Simulation summary

| Crystal | System | Theory | Remark | Average bond length for the stretching mode [Å] |
|---|---|---|---|---|
| a-SiO₂ with 4.1 surface OH sites per nm² | band of the symmetric Si-C stretch of CH3 bonded to Si (mixed with the motion of the slab's own bonds; symmetric Si-O stretch of O bonded to two Si; one mode per cell) at the reacting site after the step O-H* + SiMe3(NMe2) → O-SiMe2(NMe2)* + CH4, cell area 1.5 nm² | GGA-PBEsol | one small patch, and a learned potential made the glass; the product may have lower forms | 1.857 |